crystal	space group	system	method	remark	substitution energy [eV]
VY₂O₅	No. 15	Fe_V defect, 1 in 4	r²SCAN+rVV10	doubtful: it includes the strain energy of another functional's geometry	2.57
Sn2TiO4	P42/mbc	Na substituting for Sn, 1 in 8	MACE-MPA-0 (machine-learned potential)	-	-0.87